the gas-phase ligand exchange Pt(CH2CHCH2)2 + SiH3N(CH3)2 → Pt(CH2CHCH2)(N(CH3)2) + SiH3CH2CHCH2 | r2SCAN-D4//ωB97X-D3(BJ) (remark: not checked against measurements) | enthalpy of the singlet transition state for step 1 of 2 relative to the separated reactants at 298 K 82.7 kJ/mol
CH3 adsorbed on Mo(321) already carrying 6.3 I adatoms per square nanometre, cell cross-section 1.11 nm^2 | optB88-vdW//rev-vdW-DF2 (remark: the same calculation in rev-vdW-DF2 missed its lab check on clean surfaces) | adsorption energy E_ads (negative = bound) -2.09 eV | change in adsorption energy relative to the clean surface (positive = weaker binding) 0.67 eV
atomic F on the Ir(211) stepped surface, fluorine coverage of 1.4 nm⁻², most stable position | RPBE on rescaled rev-vdW-DF2 geometries (remark: the same calculation in rev-vdW-DF2 missed its lab check on pure metals) | adsorption energy of F from gaseous HF with release of ½ H2(g), negative for exothermic adsorption -0.18 eV
Y/Cl co-substituted polar orthorhombic ZrO2, Y at 3.12% of the cation sublattice and Cl at 1.56% of the anion sublattice, stress-free, one Zr31YO63Cl SQS, homogeneous ferroelectric reversal, oxygen shifting across the cation planes via the Pbcm phase | HSE06 on r2SCAN+rVV10 geometries (remark: not checked against measurements) | ferroelectric switching barrier 154.7 meV per formula unit
CH3CH2I* → CH2CH2I* + H* on Ru(0001) precovered with 2.9 CH2CHCH2/nm², cell cross-section 1.02 nm^2 | RPBE//rev-vdW-DF2 (remark: not checked against measurements; an adsorbed state may be short-lived) | reaction energy E_rxn, non-interacting separate adsorbates 1.11 eV
monoclinic ZrO2 [P21/c], C on O's site next to Ca on Zr's site, charge +4, at a 3-fold site of O, C1 symmetry, local vibrational mode: the 2nd highest of 4 | r²SCAN (remark: its lab check passed, but had no case like this) | harmonic vibrational frequency shift on substituting ¹³C for the defect's ¹²C -40.8 cm⁻¹
clean TiN(100) slab, N atom (in C4H12HfN2; bonded to 2 C and Hf) of the adsorbed product of the step Hf(NMe2)3* → Hf(NMe2)2* + NMe2* (earlier: Hf(NMe2)4 dissociates at its bond to NMe2), surface coverage 0.86 nm⁻² | RPBE ΔSCF on r2SCAN+rVV10 geometries (remark: its lab check passed, but had no case like this; the program warned about the relaxation's electronic state; the product may have lower forms; the hole is probably overscreened in this small cell) | N 1s binding energy (referenced to the Fermi level, calibrated to one measured line) 398.47 eV | N 1s relative binding energy (substrate line set to zero) 1.25 eV
bixbyite-structure Y2O3(111) fluorinated to 3.1 F per nm², ligand transfer F* + TiCl4 → Cl* + TiFCl3, which hands Cl to a top Y atom (originally bonded to 3 O and 3 F), 1.94 nm^2 surface supercell | ωB97M-V//r2SCAN+rVV10 (remark: r2SCAN+rVV10 missed its lab check on barriers; the ligand ends on another atom; the products lie above the transition state; the reagent may bind far more strongly at the surface's O; the saddle covers only part of the step) | highest overall barrier between any state and a later state, with the desorption step counted 2.04 eV
amorphous In-Zn-O with In:Zn = 1:5, Zn atom (bonded to 4 O; 2.02 Å from the defect) at an O vacancy (charge +2; the missing O was bonded to 1 In and 3 Zn; nearest metals Zn at 2.0 Å, Zn at 2.2 Å, Zn at 2.5 Å, In at 2.6 Å and In at 3.3 Å) | LAK on r2SCAN geometries (remark: such values missed their lab check; a learned potential made the glass) | C_Q (e²qQ/h) of ⁶⁷Zn 26.8 MHz
OsAl [Pm-3m], vacancy-assisted iridium migration, substituting for Al, as a complex with a vacant Al site | PBEsol on r2SCAN geometries (remark: the same calculation in r2SCAN missed its lab check; an upper bound) | activation energy for diffusion with a frozen-in vacancy concentration 3.49 eV
C [Fd-3m], Mg on C's site, net spin 3 μB at charge +1 and 2 μB at charge 0 | DD-r2SCAN (remark: such barriers missed their lab check, and real ones can be far lower) | Eb (Marcus), hole capture, q = 0 2.41 eV
Al [Fm-3m], randomly placed Ti atoms on Al sites, 2.9 per 100 lattice sites | LDA on PBEsol geometries | density of states at the Fermi level 0.43 states/(eV atom)
amorphous In-Zn oxide (In:Zn = 1:3), In atom (bonded to 5 O and 1 H; to 6 O without the defect; 2.07 Å from the defect) at an O vacancy holding one H (charge -1; as H on metal; the missing O was bonded to 2 In and 2 Zn; nearest metals Zn at 1.9 Å, In at 1.9 Å, Zn at 2.1 Å, In at 2.4 Å and Zn at 2.7 Å) | r²SCAN (remark: such values missed their lab check, which had only other elements; a learned potential made the glass; it may ionize in a larger cell; metals trap two of the electrons, and in HSE06 such forms are almost never as stable as charge +1) | C_Q(¹¹⁵In) 151 MHz | electric-field-gradient (EFG) asymmetry η 0.78
bare (101) surface of anatase TiO2, ordered monolayer of the thiol C6H6S (R-SH → RS* + H*, R = phenyl, H* on a surface anion), 5.17 molecules per square nanometre, with 2 in the computational cell | rev-vdW-DF2 (remark: not every molecule is bonded to the surface; protons moved, so the layer isn't quite the equation's product) | average number of bonds to the surface 0.5 per molecule | adsorbate–surface S–Ti bond length 2.38 Å
zinc-blende InP, phosphorus–sulfur complex (P_In–S_P), in the q = +1 charge state | r²SCAN (remark: such values missed their lab check, which had only other elements; one k-point can split like atoms by about 0.3 eV) | P 2p XPS binding energy shift from the pristine host (initial-state approximation, one atom 1.6 Å away from the defect center) 1.60 eV | initial-state P 2p core-level shift (CLS) in binding energy vs. pristine bulk, mean over 3 atoms 3.2 Å from the defect centre 0.88 eV | initial-state In 3d core-level shift (CLS) in binding energy vs. pristine bulk, mean over 3 atoms 3.3 Å from the defect centre 0.32 eV | initial-state In 3d core-level shift (CLS) in binding energy vs. pristine bulk, mean over 6 atoms 4.3 Å from the defect centre 0.44 eV | initial-state P 2p core-level shift (CLS) in binding energy vs. pristine bulk, mean over 3 atoms 5.3 Å from the defect centre 0.13 eV
MFM capacitor at V = 0 (film: Pca21 HfO2 (001), both electrodes: Mo (110)), 8 cation planes thick, bcc Mo strained to fit the film, abrupt single-domain model, polarization counted from cubic fluorite, with 1/2 H added for each outermost cation at its top interface, polarized toward the top interface, planes counted from the interface that the polarization points away from | r2SCAN+rVV10 (remark: not checked against measurements) | mean Bader charge per cation in cation plane 7 2.65 e | mean Bader charge per cation in cation plane 8 2.36 e